Q: What does SevenNet-0 (machine-learned potential) give for cubic Al₂Ti₆O (Fm-3m, No. 225) (in the unit cell of Ti₆In₂O)?
A: The polycrystalline shear modulus in the Voigt-Reuss-Hill approximation is 26.64 GPa, the Hill-averaged Young's modulus is 73.33 GPa, the elastic stiffness constant C11 is 119.4 GPa, the elastic stiffness constant C12 is 88.47 GPa, the elastic stiffness constant C44 is 38.31 GPa and the Poisson's ratio (Hill) is 0.376.

Task: estimate the DFT (PBEsol) result for cubic Mn₂Sc (Fd-3m, No. 227) (remark: doubtful).
Answer: highest spin moment of any atom 0.189 μB

Task: estimate the DFT (r2SCAN) result for rhombohedral OsBaF₆ (R-3m, No. 166).
Answer: formation energy per atom -2.82 eV/atom

Task: estimate the DFT (r2SCAN) result for Mg2Cd3ZnS6 (P2/m).
Answer: calculated Eg (direct) 1.442 eV

Q: What does mTASK give for triclinic C₆H₂B₂Cl₂S₄ (P-1, No. 2) (2 GPa) (remark: doubtful)?
A: The CBM effective mass is 1.52 m_e.

Task: estimate the WC result for tetragonal Ga₂AgPd (P4/mmm, No. 123) (in the unit cell of PdCuGa₂).
Answer: DOS near EF (about ±0.2 eV) 0.276 states/eV per atom and mean magnitude of the group velocity on the Fermi surface 9.238 10⁵ m/s

Q: What does DFT (r2SCAN) give for vacancy-ordered double perovskite rubidium hexachloroplatinate (Fm-3m, No. 225) (under biaxial strain of +1% in the (001) plane)?
A: The static relative permittivity is 5.7.

Task: estimate the r2SCAN+rVV10 result for trigonal ordered ZrPtSe₃.₅Te₀.₅ (P3m1, No. 156).
Answer: calculated energy band gap 0.00 eV

Task: estimate the DFT (r2SCAN) result for orthorhombic PdCoRuV (Pmmm, No. 47).
Answer: calculated energy band gap 0.00 eV

Q: What does SOGGA give for orthorhombic AlHfGe (Cmcm, No. 63)?
A: The mean atomic volume is 17.3 Å³ per atom.

Task: estimate the DFT (r2SCAN) result for trigonal In₃Au₃Pd₄Ni₂ (P3m1, No. 156).
Answer: DOS near EF (about ±0.4 eV) 0.527 states/eV per atom

Task: estimate the DFT (LDA) result for trigonal Bi₂Pb₇ (P-31m, No. 162) (under biaxial strain of -1.6% in the (0001) plane) (remark: doubtful: the k-mesh, or the interpolation on it, may be too coarse).
Answer: DOS near EF (about ±0.2 eV) 0.610 states/eV per atom, energy difference ΔE with respect to the unstrained lattice 2.900 meV per atom and avg. in-plane stress (+ = tension) -1.181 GPa

Q: What does mBEEF give for monoclinic GaAgMgSe₃ (Cm, No. 8)?
A: The hole conductivity effective mass (directional harmonic mean) is 0.905 m_e.

Q: What does hybrid DFT (HSE06) give for tetragonal Ag₂MgGeSe₄ (I-42m, No. 121)?
A: The mean atomic volume is 26.0 Å³ per atom.

Q: What does PBEsol+D3(BJ) give for monoclinic CuMgKS₂ (P2/c, No. 13)?
A: The CBM effective mass is 0.75 m_e.

Q: What does BEEF-vdW give for Nb3Au (Pm-3n) (-2.4% biaxial strain in the (001) plane)?
A: The DOS near EF (about ±0.2 eV) is 1.428 states/eV per atom, the energy difference ΔE with respect to the unstrained lattice is 25.91 meV per atom and the avg. in-plane stress (+ = tension) is -9.827 GPa.

Q: What does M06-SX give for trigonal AlZnNi₄Zr₂ (P-3m1, No. 164)?
A: The mean atomic volume is 14.4 Å³ per atom.

Q: What does PET-OMat-S (machine-learned potential) give for rhombohedral ordered Mg₀.₄Cd₀.₆S₀.₆Se₀.₄ (R3m, No. 160)?
A: The elastic stiffness constant C44 is 15.31 GPa, the Poisson's ratio (Hill) is 0.343, the isotropic aggregate VP is 4.240 km/s, the vt (polycrystal) is 2.071 km/s and the Debye temperature ΘD from the average sound velocity is 232.7 K.

Task: estimate the DFT (r2SCAN) result for orthorhombic ordered MnGaAl₀.₅In₀.₅ (Pmm2, No. 25) (Pmm2-type order, 0% pairs of dissimilar atoms).
Answer: net magnetic moment μ 0.75 μ_B/atom

Task: estimate the MACE-MPA-0 (machine-learned potential) result for tetragonal TiCoMnSi₂ (I-4m2, No. 119).
Answer: softest optical mode frequency at q = 0 (negative if unstable) 174.1 cm⁻¹

Q: What does hybrid DFT (HSE06) give for trigonal AsInPbCl₆ (P312, No. 149)?
A: The calculated Eg (direct) is 2.903 eV.

Q: What does hybrid DFT (HSE06) give for tetragonal Pb₂Rh₂U (I4/mmm, No. 139)?
A: The DOS near EF (about ±0.4 eV) is 0.373 states/eV per atom and the highest spin moment of any atom is 2.972 μB.

Q: What does PBEsol+SOC give for monoclinic Ni₂Pt₅Co₂Pd (P2/m, No. 10)?
A: The net magnetic moment μ is 0.66 μ_B/atom.

Task: estimate the DFT (PBEsol) result for tetragonal Co₈Ti (I4/mmm, No. 139) (uniaxial strain ∥ [001]: -0.8%).
Answer: strain averaged over the two transverse directions 0.308 %